Formula; Space group; Case; Functional; Remark; Result
tetragonal CoTi4Sb2; No. 140; -; r2SCAN+rVV10; -; "second-highest principal plasma energy divided by the highest 0.48; integrated solar absorptance A_sol of an optically flat surface 46 %; visible light transmittance of a film 200 nm thick 0.00 %; plasmonic quality factor −ε_1/ε_2 at 555 nm 0.00; reflectance (555 nm) 50 %; difference in reflectivity between polarization directions at a wavelength of 555 nm 6 points"
hexagonal CuCaP; No. 194; wavelength: 827, thickness: 10; r2SCAN; only rough, in a semimetal; second-highest principal plasma energy divided by the highest 1